Simulation summary

At the optB88-vdW//rev-vdW-DF2 level, the bond scission of adsorbed CH2CHC(CCH)CHC that gives CHCHC(CCH)CHC* and H* on ruthenium (10-15) (remark: the same calculation in rev-vdW-DF2 missed its lab check) shows an activation barrier from the adsorbed reactant of 0.60 eV.
At the optB88-vdW//rev-vdW-DF2 level, CO2* → CO* + O* on Rh(111) with 9.9 × 10¹⁴ O atoms/cm² present beforehand (1.01 nm² of surface per periodic cell) (remark: the same calculation in rev-vdW-DF2 missed its lab check on clean surfaces' barriers; the layer rearranges into a higher form than its reference, and a lower one may exist; the search may have missed a lower arrangement of the layer) shows an activation barrier from the adsorbed reactant of 2.39 eV, a reverse activation barrier from the separately adsorbed products of 0.92 eV, an energy of the transition state relative to the gas-phase reactant of 2.09 eV and an energy of the transition state less that on the clean surface, both relative to the gas of 1.79 eV.
At the rev-vdW-DF2 level, the bond scission of adsorbed CH3CH that gives CH3C* and H* on molybdenum (111) (remark: this method missed its lab check) shows an activation barrier from the adsorbed reactant of 0.19 eV.
At the RPBE//rev-vdW-DF2 level, the bond scission of adsorbed SiCl2CH3 that gives SiClCH3* and Cl* on iridium (111) shows an activation barrier from the adsorbed reactant of 0.47 eV.
According to rev-vdW-DF2, the bond scission of adsorbed SiH3I that gives SiH2I* and H* on copper (111) (remark: this method missed its lab check) has an activation barrier from the adsorbed reactant of 0.02 eV and an energy of the transition state relative to the gas-phase reactant of -0.63 eV.
According to RPBE//rev-vdW-DF2, dissociation of adsorbed AlH(CH3)2 into Al(CH3)2* and H* on Al-terminated θ-CuAl2(001) (remark: the top lies below the separated reactants or products) has an activation barrier from the adsorbed reactant of 0.40 eV and an energy of the transition state relative to the gas-phase reactant of -0.57 eV.
At the r2SCAN+rVV10//rev-vdW-DF2 level, Ru(CH3CH(CH2)CH3)F4* → Ru(CH3C(CH2)CH3)F4* + H* on the Al-terminated RuAl(100) surface (remark: the same calculation in rev-vdW-DF2 missed its lab check) shows an activation barrier from the adsorbed reactant of 2.16 eV.
According to RPBE//rev-vdW-DF2, Si(CH3)2(OH)(a) → Si(CH3)(OH)(a) + CH3(a) on the tungsten (110) surface has an activation barrier from the adsorbed reactant of 0.62 eV.